SevenNet-0+D3(BJ) (machine-learned potential) gives TaNbO5 in Pmc21 (remark: doubtful: it relaxed to a cell whose proportions differ from the given one's by over 8%) an E_mix (ref. Ta2O5 and Nb2O5, both Pbam) of 1.636 meV per atom.